Calculated properties

compound & symmetry & case & functional & remark & result \\
\hline
RhAl & Pm-3m & free-standing 1.05 nm thick (110) film, 5 atomic layers, with 8 N atoms/nm² adsorbed in an ordered layer on the top face & RPBE on rescaled r2SCAN geometries & this method missed its lab check on elements' work functions & electron work function W, mean of the top and bottom sides 5.28 eV \\
an isolated pair of neutral Zn and Cs atoms & - & lowest electronic state found, head-on collision, by centre-of-mass energy & scalar-relativistic LDA & not checked against measurements & minimum approach distance at an energy of 1 eV 2.579 Å; minimum approach distance at an energy of 3 eV 2.162 Å; minimum approach distance at an energy of 10 eV 1.760 Å; minimum approach distance at an energy of 30 eV 1.441 Å; minimum approach distance at an energy of 100 eV 1.129 Å; minimum approach distance at an energy of 300 eV 0.887 Å \\
SiH3F adsorbed on the Co/Si-terminated CoSi(100) surface & - & - & optB88-vdW//rev-vdW-DF2 & the same calculation in rev-vdW-DF2 missed its lab check on binding energies; some starts fell apart, so it may be short-lived & adsorption free energy in the harmonic approximation at 200 °C and 10 Pa 0.06 eV; adsorption free energy in the harmonic approximation at 300 °C and 10 Pa 0.29 eV; adsorption free energy in the harmonic approximation at 400 °C and 10 Pa 0.52 eV \\
amorphous In-Zn mixed oxide with a molar In-to-Zn ratio of 2:1 & - & O atom (bonded to 1 In and 3 Zn; 3.22 Å from the defect) at an O vacancy (charge +2; the missing O was bonded to 3 In and 1 Zn; nearest metals In at 2.1 Å, In at 2.2 Å, Zn at 2.3 Å, In at 2.7 Å and Zn at 3.2 Å) & r²SCAN & not checked against measurements; a learned potential made the glass; includes a lasting rearrangement of the glass; without the cell's charged background, about 0.2 eV higher per unit of positive charge; with the core hole its sign may differ & initial-state chemical shift of the O 1s binding energy from its mean in the defect-free film 0.25 eV; O 1s binding energy shift in the initial-state approximation, relative to the same atom without the defect 0.18 eV \\
isolated neutral Al–Pt diatomic system & - & lowest-lying electronic state obtained & scalar-relativistic r2SCAN & - & energy of the highest occupied orbital at an internuclear distance of 1.2 Å -4.18 eV; energy of the highest occupied orbital at an internuclear distance of 1.3 Å -4.26 eV; energy of the highest occupied orbital at an internuclear distance of 1.4 Å -4.43 eV; energy of the highest occupied orbital at an internuclear distance of 1.5 Å -4.62 eV; energy of the highest occupied orbital at an internuclear distance of 1.6 Å -4.77 eV; energy of the highest occupied orbital at an internuclear distance of 1.8 Å -5.00 eV \\
copper dialuminide & #140 & Fe solute, chemical-potential range limited by precipitation of the pure elements or by vacancies forming spontaneously, without other compounds as competing phases & r²SCAN & this method missed its lab check; this route is in doubt & equilibrium activation energy Q for diffusion via Al vacancies in the Cu-rich limit, measured from its lowest-energy site 2.22 eV; activation energy for Al-vacancy-mediated diffusion at equilibrium under Al-rich conditions, referenced to the most stable site 3.19 eV \\
CH3C(C)CH3* dissociation to CH3C(C)CH2* + H* at the (111) surface of iridium & - & - & harmonic transition-state theory on r2SCAN+rVV10//rev-vdW-DF2 & the same calculation in rev-vdW-DF2 missed its lab check on barriers & log10 k_fwd (s⁻¹) at 200 °C 6.2; log10 k_fwd (s⁻¹) at 300 °C 7.3; log10 k_fwd (s⁻¹) at 400 °C 8.1; log10 of the reverse rate constant in s⁻¹ at 300 °C, per site at unit coverages 6.2 \\
C & Fd-3m & Fe on C's site, net spin 1 μB at charge +1 and 0 μB at charge 0 & HSE & such energies were too low in their lab check & vertical emission energy for radiative capture of an electron by the defect in charge state +1 4.85 eV; vertical photoionisation energy for electron release from charge state 0 4.98 eV; vertical PL energy, valence band hole captured by the defect at q = 0 0.32 eV; vertical photoionization energy for hole emission from charge state +1 0.45 eV \\
amorphous HfO2 with 6.7 F per nm² & - & top Hf atom (originally bonded to 5 F and 1 O) carrying 3 hfac (the surface has 3 F fewer), 1.19 nm² cell & r2SCAN+rVV10 & a state may be metastable; crowded by its periodic images; one patch of a glass that a learned potential made; the surface is metastable, as it has a lower form & atoms-in-molecules (AIM) Bader charge of Hf 2.83 e; Σq_Bader over the ligands -2.32 e; outward relaxation of the Hf atom 0.39 Å; minimum bond length of the Hf atom to the surface 1.94 Å; number of surface bonds retained by the Hf atom 4 \\
surface reaction SiH3CH3_ads → CH3_ads + SiH3_ads on CoSi2(111), Si termination & - & - & rev-vdW-DF2 & - & length of the breaking C-Si bond in the transition state 2.39 Å; absolute value of the transition-state imaginary frequency, frozen slab 354 cm-1; total net Bader charge of the adsorbed species in the TS geometry -0.12 e; change in forward activation energy on including zero-point energy -0.06 eV \\
wurtzite AlN with B on 8.33% of the cation sites & - & (0001) film at 0% biaxial strain, one quasi-random Al44B4N48 cell & r2SCAN+rVV10 & - & mean Z*_⊥(Al), perpendicular to c 2.53 e; average Born effective charge of Al, ∥ c 2.70 e; mean Z*_⊥(B), perpendicular to c 2.35 e; average Born effective charge of B, ∥ c 2.35 e; mean Z*_⊥(N), perpendicular to c -2.52 e; average Born effective charge of N, ∥ c -2.67 e \\
the reaction Ru(C2H5)Cp(CO)2* + H* → RuCp(CO)2* + C2H6* on Ru(10-15) & - & - & rev-vdW-DF2 & a much lower path may exist & length of the breaking Ru-C bond in the transition state 2.25 Å; C-H bond length in the transition state (forming bond) 1.76 Å; absolute value of the transition-state imaginary frequency, frozen slab 264 cm-1; total net Bader charge of the adsorbed species in the TS geometry -0.64 e; change in forward activation energy on including zero-point energy 0.14 eV \\
oxygen vacancy in amorphous In–Zn–O (In:Zn = 5:1) & - & O-In2Zn2 sites, averaged & r²SCAN & a learned potential made the glass; not checked against measurements & ΔE relative to the O-site average, q = +2 0.11 eV \\
aluminum nitride & - & B–B defect pair (B_Al–B_Al), energetically preferred configuration in each charge state & HSE & the pair may not be bound; not checked against measurements & lowest principal value of the force dipole tensor at defect charge q = 0 (positive when it dilates the crystal) -28.3 eV; middle principal value of the elastic dipole tensor P_ij at q = 0 (positive = expands the crystal) -27.7 eV; P_1 in the 0 charge state (elastic dipole principal values ordered P_1 ≥ P_2 ≥ P_3, positive for dilatation of the crystal) -25.5 eV \\
CH3CH2CH2C on (010)-oriented NiSi with a mixed Ni/Si terminating layer (crystal axes chosen so that b < a < c) & - & - & rev-vdW-DF2 & - & shortest C-Si distance (adsorbate C, surface Si) 1.86 Å; shortest C-Ni distance (adsorbate C, surface Ni) 2.15 Å; max. C-C bond length (adsorbate) 1.54 Å \\
low-density amorphous SiO2 & - & reaction Si-O + HF → Si-F + H-O of one molecule with one Si-O bond, for one 1.62 Å Si–O bond chosen for its low-energy transition state, attacked Si coordinated by 4 O, leaving O by 2 Si, Si–O–Si angle 129° & r2SCAN on r2SCAN+rVV10 geometries & the same calculation in r2SCAN+rVV10 missed its lab check on reaction energies; the glass is a bond-switching model; the attacked bond doesn't fully break & net reaction energy E_rxn (reference: molecule in vacuum and empty glass matrix, negative values favorable) 0.03 eV \\
abstraction MoF6(g) + H(g) → MoF5(g) + HF(g) & - & - & ωB97M-V//ωB97X-D3(BJ) & - & Eckart tunnelling factor κ at 100 °C for the highest TS 5.3; Eckart tunnelling factor κ at 200 °C for the highest TS 2.7; Eckart tunnelling factor κ at 300 °C for the highest TS 1.9; Eckart tunnelling factor κ at 400 °C for the highest TS 1.6 \\
hexagonal La2O3 & P-3m1 & interstitial Ti, with the pure elements as reservoirs & rev-vdW-DF2 with HSE06 band edges & a lower state may be missing; an unsure finite-size correction; not checked against measurements & formation energy with the Fermi level at midgap 0.24 eV; most stable charge state with the Fermi level at midgap 4 e \\
Si(100)-(2×1), with one H on each dimer atom & - & reaction Si-H* + TaCl5 → Si-TaCl4* + HCl (ligand exchange on a hydrogen-ended surface), 1.18 nm² cell & r2SCAN+rVV10 & - & change in outward dipole moment per cell from the initial surface to the transition state -0.12 e Å; Hirshfeld charge on the reacting Si atom in the transition state -0.08 e; Hirshfeld charge on the reacting H atom in the transition state 0.02 e; Hirshfeld charge on the reacting Ta atom in the transition state 0.73 e; Hirshfeld charge on the reacting Cl atom in the transition state -0.03 e; difference in surface-normal dipole per cell, reacted surface without any gaseous product minus the step's starting surface (positive towards the vacuum) -0.02 e Å \\
CH3NH2* → CH3NH* + H* on the Si-terminated NbSi2(10-12) surface & - & - & harmonic transition-state theory on rev-vdW-DF2 & this method missed its lab check on barriers & log10 of the reverse rate constant in s⁻¹ at 300 °C, per site at unit coverages -1.9; log10 of the reaction probability per incident gas molecule at 300 °C -2.1 \\
InGaZnO4 & P2/m & vacancy of Ga, Ga and Zn ordered in rows, charge 0, spin 1/2, about C1 symmetry, nucleus: In with 6 O at 2.15 to 2.22 Å, 3.88 Å from the atom with the most spin & DD-PBE0 on HSE06 geometries & the state is in doubt; the isotropic part lacks core polarization & isotropic hyperfine coupling constant a_iso for ¹¹⁵In -3.41 MHz; anisotropic ¹¹⁵In hyperfine interaction constant b (A∥ = a + 2b) 0.31 MHz \\
clean SnO2(110) (rutile) & - & reaction Sn* + HCOOH(g) → Sn(HCOO)* + H* (on O) at a top Sn atom (originally bonded to 5 O), 1.29 nm² slab cell & HSE06-D3(BJ)//r2SCAN+rVV10 & not checked against measurements; sensitive to the slab's thickness & reaction energy of ligand uptake -2.96 eV \\
the gas-phase reaction Ba(dmae)2 → Ba(dmae) + dmae & - & dmae: 2-dimethylaminoethoxo & a collision-limit estimate on r2SCAN-D4//PBE0-D3(BJ) & not checked against measurements & log10(k∞,max/s⁻¹) at 200 °C -22.1; log10(k∞,max/s⁻¹) at 300 °C -14.5; log10(k∞,max/s⁻¹) at 400 °C -9.2 \\
gaseous IF⁺ & - & doublet, cation of: iodine monofluoride & ωB97X-D3(BJ) & - & charge on the I atom from Hirshfeld population analysis (HPA) 1.02 e; charge on the F atom from Hirshfeld population analysis (HPA) -0.02 e; I Hirshfeld spin population 0.89; F Hirshfeld spin population 0.11 \\